| formula | symmetry | system | method | result |
|---|---|---|---|---|
| copper(III) oxide (Cu2O3) | Fdd2 | (310) surface | r2SCAN+U+rVV10 | surface energy γ 1.08 J m⁻² |
| Ac2MgHfS6 | P21/c | - | r2SCAN+rVV10 | shear modulus 36 GPa; Young's modulus E 93 GPa |
| O6TeTl2Zr | R3 | - | r²SCAN | ΔHf -1.81 eV atom⁻¹ |
| Al4C4Hf | P-3m1 | - | r²SCAN | elongation of the equilibrium morphology 1; Wulff shape flatness 1.37; area fraction of the dominant facet family in the Wulff shape 60 %; surface energy weighted by Wulff facet area fractions 1.51 J m⁻²; 5 nm particle formation energy -0.248 eV atom⁻¹; ECS sphericity 0.83 |
| Ni2SnO4 | Fd-3m | - | r2SCAN+U | maximum local moment m_max 1.70 μ_B; magnetization 0.00 T; energy change from FM to the most stable non-FM ordering -4 meV per magnetic atom |
| bismuth antimonate (BiSbO4) | P2/c | - | r²SCAN | magnetic moment 0.00 μB per atom |
| LaNaO7Sb2 | Imma | (011) surface | r²SCAN | surface energy γ 1.45 J m⁻² |
| nickel stannate (NiSnO3) | R-3 | (0001) surface, slab: large | learned potential, on a structure that it relaxed and DFT didn't | MLIP adsorption energy of OH at the MLIP-relaxed geometry, without DFT relaxation 1.45 eV |
| pyrochlore cadmium pyrotantalate | - | (111) surface | r²SCAN | surface energy γ 1.43 J m⁻² |
| CoGa2GeNi | P3m1 | - | PBEsol | average volume per atom 13.4 Å³ per atom |
| BrKO47Ru11 | P1 | - | optB86b-vdW | ΔHf -0.74 eV atom⁻¹ |
| ClF3Ge2 | P2_12_12_1 | - | r2SCAN+rVV10 | calculated band gap 4.30 eV |